DFT results

HSE06 hybrid DFT run on TaMnCo2 [Fm-3m], (110) surface, 8.3 Å film finished: net magnetization = 1.51 Bohr magnetons per atom
GGA-PBEsol run on (101)-oriented intermetallic CoNi₅ surface [P4/mmm], 11.9 Å film finished: electron work function = 4.76 eV
GGA-PBEsol run on intermetallic Mg₂Ag₃Cd₃ [P-6m2], Cd-site In, 1 in 9 finished: ΔE_sub = 0.10 eV
HSE06 hybrid DFT run on Sc₂In₂GaN₅ (scandium indium gallium nitride) [Immm], (010)-oriented surface, 9.1 Å film finished: electron affinity (EA) = 2.85 eV